Calculated properties

Within DFT-PBEsol, an adsorbed Mo2 cluster on fully passivated Si(100)-(2×1) with one Si–OH and one Si–H bond per dimer and every OH on the same side of the dimer row (lowest form found, including any reaction with the surface) (remark: the same calculation in r2SCAN+rVV10 missed its lab check; an atom lies within the surface; includes the cost of raising sunken adatoms to the surface; it reacts with the surface, and a lower structure may well be missing) is found to have an energy gain per atom on clustering of isolated adatoms (positive if clustering is favourable) of 0.30 eV.
Within HSE06+D3(BJ)//r²SCAN+rVV10, 4 Sn atoms clustered on an α-cristobalite SiO2(101) surface having 4.9 single surface hydroxyls (one OH per Si) per nm² (lowest form found, unreacted with the surface) (remark: the same calculation in r2SCAN+rVV10 missed its lab check) is found to have an energy gain per atom on clustering of isolated adatoms (positive if clustering is favourable) of 1.72 eV, an E_bind per atom, free-atom reference (positive = stable) of 2.52 eV and an energy to split into supported clusters of 2 and 2 atoms of 3.49 eV.
a 5-atom Rh cluster on TiN(111), with a full layer of O in the places of the next N, and H on one O in three (lowest form found, unreacted with the surface) was studied in DFT-PBEsol (remark: the same calculation in r2SCAN+rVV10 missed its lab check; a larger cell may hold a lower, longer shape; rests on an intact structure that is metastable against reacting with the surface; a cluster reacted with the surface in this method; its magnetic state differs between methods; an idealized termination; the flat form isn't level), where its energy gain per atom on clustering of isolated adatoms (positive if clustering is favourable) equals 1.45 eV, its detachment energy of one atom to an isolated adatom equals 2.39 eV, its formation energy per atom relative to the bulk metal equals 2.72 eV, its E_bind per atom, free-atom reference (positive = stable) equals 3.96 eV and its energy to split into supported clusters of 3 and 2 atoms equals 4.02 eV.
a 3-atom In cluster on Ru(0001), with a full layer of H in fcc hollows (lowest form found, unreacted with the surface) was studied in RPBE (remark: the same calculation in r2SCAN+rVV10 missed its lab check), where its energy gain per atom on clustering of isolated adatoms (positive if clustering is favourable) equals -0.04 eV, its detachment energy of one atom to an isolated adatom equals -0.04 eV and its E_bind per atom, free-atom reference (positive = stable) equals 1.86 eV.
W_6/θ-TaN(0001) with 1 ML NH occupying the next N sites (lowest form found, unreacted with the surface) was studied in DFT-PBEsol (remark: the same calculation in r2SCAN+rVV10 missed its lab check; a larger cell may hold a lower, longer shape; rests on an intact structure that is metastable against reacting with the surface; an idealized termination), where its energy gain per atom on clustering of isolated adatoms (positive if clustering is favourable) equals 1.16 eV, its detachment energy of one atom to an isolated adatom equals 1.57 eV, its formation energy per atom relative to the bulk metal equals 2.90 eV, its E_bind per atom, free-atom reference (positive = stable) equals 6.24 eV, its energy to split into supported clusters of 4 and 2 atoms equals 1.98 eV and its energy to split into supported clusters of 3 and 3 atoms equals 2.12 eV.
Within r²SCAN+rVV10, a 4-atom Mo cluster on hydroxylated α-Al2O3(0001), with 15.3 bridging OH per nm² (lowest form found, unreacted with the surface) (remark: this method missed its lab check; rests on an intact structure that is metastable against reacting with the surface) is found to have an energy gain per atom on clustering of isolated adatoms (positive if clustering is favourable) of 1.95 eV and a detachment energy of one atom to an isolated adatom of 3.10 eV.